Computed values

Ba2BiNbO6 (space group I4/m), Ti dopant on a Nb site, site fraction 1/4
functional: DFT (r2SCAN)
lattice constant a: 6.001 Å
c lattice constant: 8.600 Å
⟨d⟩ from the doped site to its 6 NNs: 1.987 Å
ΔV_atom/V_atom: -1.729 %

MnAl (space group Pm-3m)
functional: DFT (PBEsol)
lattice constant a: 2.913 Å
observed: a = 2.98 Å (CsCl type)

Mg4Pt5Al (space group P4/mmm)
functional: DFT (r2SCAN)
lattice constant a: 2.955 Å
c lattice constant: 17.47 Å

Mn2Ir2Co2GaSi (space group P-4m2), In dopant on a Ga site, site fraction 1/4
functional: DFT (r2SCAN)
lattice constant a: 4.148 Å
c lattice constant: 5.948 Å
⟨d⟩ from the doped site to its 8 NNs: 2.652 Å
ΔV_atom/V_atom: 1.655 %

V7Ir (space group I4/mmm), Mn substituting for V (site 2 of 3), 1 in 28
functional: DFT (r2SCAN)
lattice constant a: 4.200 Å
c lattice constant: 11.88 Å
⟨d⟩ from the doped site to its 8 NNs: 2.529 Å
ΔV_atom/V_atom: -0.753 %

GeS2 (space group I-42d), Ni dopant on a Ge site, site fraction 1/10
functional: DFT (r2SCAN)
lattice constant a: 5.680 Å
c lattice constant: 8.857 Å
⟨d⟩ from the doped site to its 4 NNs: 2.151 Å
ΔV_atom/V_atom: -1.289 %

Sr2Ag4ZnSn3 (space group C222), Eu dopant on a Sr site, site fraction 1/6
functional: DFT (PBEsol)
lattice constant a: 6.460 Å
b-axis lattice constant: 6.486 Å
c lattice constant: 11.26 Å
⟨d⟩ from the doped site to its 16 NNs: 3.551 Å
ΔV_atom/V_atom: -0.676 %

HfZrSn2S8 (space group C2/m), Se substituting for S (next to 1 Hf, 1 Sn and 1 Zr), 1 in 16
functional: DFT (r2SCAN)
lattice constant a: 12.84 Å
b-axis lattice constant: 7.353 Å
c lattice constant: 7.371 Å
⟨d⟩ from the doped site to its 3 NNs: 2.707 Å
ΔV_atom/V_atom: 0.809 %